Calculated properties

W7Mo (Im-3m), at 600 K by r2SCAN (remark: metallic, and in good metals electrons carry most of the heat; by r2SCAN, their part is 140 W/(m K) at 300 K; the lattice part leaves out scattering by electrons, so may be too high) => phonon thermal conductivity 32 W m-1 K-1, isotopically pure lattice thermal conductivity 34 W m-1 K-1, κ_L at 100 nm grain size 19 W m-1 K-1, phonon thermal diffusivity D_ph 12 mm²/s, isochoric volumetric heat capacity 2.57 MJ/(m³ K), heat-capacity-weighted anharmonic linewidth (% of frequency) 0.20
Bi4In2S9 (P-3c1), at 300 K by r2SCAN+rVV10 => phonon thermal conductivity 1.3 W m-1 K-1, isotopically pure lattice thermal conductivity 1.3 W m-1 K-1, κ_L at 100 nm grain size 1.1 W m-1 K-1, phonon thermal diffusivity D_ph 0.84 mm²/s, isochoric volumetric heat capacity 1.53 MJ/(m³ K), heat-capacity-weighted anharmonic linewidth (% of frequency) 5.4
AlCaLaO4 (I4mm, No. 107), calculated at 300 K by r2SCAN => phonon thermal conductivity 6.8 W m-1 K-1, isotopically pure lattice thermal conductivity 6.8 W m-1 K-1, κ_L at 100 nm grain size 4.9 W m-1 K-1, phonon thermal diffusivity D_ph 2.5 mm²/s, isochoric volumetric heat capacity 2.68 MJ/(m³ K), heat-capacity-weighted anharmonic linewidth (% of frequency) 2.9
alpha-MnO4S, calculated at 600 K by r2SCAN+U => lattice contribution to the thermal conductivity parallel to a 2.6 W m-1 K-1, κ_lat (b axis) 1.7 W m-1 K-1, phonon thermal conductivity parallel to c 2.0 W m-1 K-1